Task: estimate the r2SCAN + spin-orbit coupling result for Ir1 S1 Si1 (space group P21/c, No. 14) (remark: The undoped crystal's own electrons and holes change the coefficient by 10 μV/K or more up to 10¹⁸ per cm³ at 900 K, and the second set's often at heavier doping and lower temperature too. Those values hang on the gap, and on giving electrons and holes the same relaxation time. r2SCAN usually makes a gap too narrow. HSE06 gives these bands a gap of 1.75 eV).
Answer: 600 K intrinsic carrier concentration 1.1e+15 cm⁻³ and 900 K intrinsic carrier concentration 1.3e+17 cm⁻³